* silver sulfide in Cmcm, no. 63, free holes: r2SCAN + spin-orbit coupling Seebeck coefficient at 600 K and a carrier concentration of 1e+18 cm⁻³ 718 μV K⁻¹, Seebeck coefficient at 600 K and a carrier concentration of 1e+19 cm⁻³ 519 μV K⁻¹, Seebeck coefficient at 600 K and a carrier concentration of 1e+20 cm⁻³ 323 μV K⁻¹, Seebeck coefficient at 600 K and a carrier concentration of 1e+21 cm⁻³ 147 μV K⁻¹
* ordered MgSe0.5S0.5 in P-4m2, no. 115, at 300 K: DFT (r2SCAN) heat-carrier mean free path (median) 100 nm, median group velocity vg of the heat carriers 2.9 km/s, median lifetime of heat-carrying phonons 36 ps
* magnesium orthosilicate in Fd-3m, no. 227: DFT (r2SCAN) static relative permittivity 7.5 [lab value: Mg2SiO4 (forsterite, Pnma): static permittivity = 6.2 (at 1 MHz)]
* AgAl5Te8 in P-42m: r2SCAN + spin-orbit coupling (remark: The undoped crystal's own electrons and holes change the coefficient by 10 μV/K or more up to 10¹⁸ per cm³ at 900 K, and the second set's often at heavier doping and lower temperature too. Those values hang on the gap, and on giving electrons and holes the same relaxation time. r2SCAN usually makes a gap too narrow. HSE06 gives these bands a gap of 1.63 eV) σa/τ (undoped, 900 K) 0.0075 ×10¹⁸ per Ω m s, undoped conductivity σ along lattice vector c divided by scattering time τ at 900 K 0.0024 ×10¹⁸ per Ω m s